Computed values

When a sheet of platinum disulfide (P63mc, No. 186) (4-layer stack) is calculated with rev-vdW-DF2 (remark: doubtful), the ionisation energy is 6.1 eV.

When the (100) surface of RbAgGaF6 (C2) (11.5 Å film) is calculated with PBEsol, the ionisation energy is 7.2 eV.

We ran PBEsol on a Ga_B center in a sheet of boron monoselenide (sublattice concentration 1/32) and found that its ionisation energy is 5.7 eV.

When the (11-20) surface of Cd4ZnSTe4 (R3m) (6.6 Å film) is calculated with LDA, the ionisation energy is 5.5 eV.

When the (100) face of Al2BP2As (I-4m2, No. 119) (d_slab = 3.6 Å) is calculated with PBEsol+D3, the ionisation energy is 5.1 eV.

When a sheet of ordered PtS1.5Se0.5 (P2/m, No. 10) (2-layer stack) is calculated with r2SCAN, the ionisation energy is 5.7 eV.

We ran LDA on the (110) surface of Ag2SiAs2 (I-42d) (7.2 Å film) and found that its ionisation energy is 5.1 eV.

We ran HSE06 on the (10-10) face of MgCuP (P-62m, No. 189) (d_slab = 21.7 Å) and found that its ionisation energy is 3.1 eV.

When the (100) surface of PbBiO2F (P21/m) (12.3 Å film) is calculated with rVV10, the ionisation energy is 5.4 eV.

We ran r2SCAN+rVV10 on a neutral Vac_Br center in a sheet of YFBr2 (cell size N_atoms = 36) (remark: doubtful) and found that its ionisation energy is 3.8 eV.

When the (110) face of AgGaOS (P21/c, No. 14) (d_slab = 9.2 Å) is calculated with HSE06, the ionisation energy is 6.3 eV.

We ran HISS on a neutral Vac_O center in a sheet of aluminum oxychloride (cell size N_atoms = 24) and found that its ionisation energy is 9.1 eV.

We ran PBEsol+D3 on the (11-20) face of BaLaNO (R3m, No. 160) (d_slab = 9.4 Å) and found that its ionisation energy is 2.2 eV.

We ran HSE06 on a Ta_Hf center in a sheet of HfZr2S6 (sublattice concentration 1/4) and found that its ionisation energy is 5.5 eV.

When a sheet of beta-indium monoselenide (1L) is calculated with HSE06@PBE, the ionisation energy is 6.4 eV.

When the (010) surface of Al4GaP3As2 (Cm) (5.9 Å film) is calculated with PBEsol, the ionisation energy is 5.4 eV.

When the (11-20) face of lutetium oxyselenide (P63/mmc, No. 194) (d_slab = 7.4 Å) is calculated with r2SCAN+D3(BJ), the ionisation energy is 5.2 eV.

We ran rVV10 on a sheet of Bi2Se2Te (R3m, No. 160) (1L) (remark: doubtful) and found that its ionisation energy is 5.6 eV.

When the (100) face of Ti3Pt3Ge2Si (Imm2, No. 44) (d_slab = 4.2 Å) is calculated with r2SCAN, the ionisation energy is 4.2 eV.

When the (110) surface of CuSnSbSe3 (P21/m) (10.7 Å film) is calculated with PBEsol, the ionisation energy is 4.7 eV.

When the (010) face of ScWN3 (P21/m, No. 11) (d_slab = 3.5 Å) is calculated with optB88-vdW, the ionisation energy is 4.4 eV.

We ran r2SCAN on the (101) face of NaTlO2 (I41/amd, No. 141) (d_slab = 8.5 Å) and found that its ionisation energy is 4.9 eV.

We ran HSE06 on a sheet of TlNbOBr4 (C2, No. 5) (1L) and found that its ionisation energy is 7.2 eV.

We ran r2SCAN on the (110) face of barium vanadium sulfide (C2221, No. 20) (d_slab = 22.9 Å) (remark: doubtful: the result may have an error that comes from the set-up or the analysis) and found that its ionisation energy is 3.8 eV.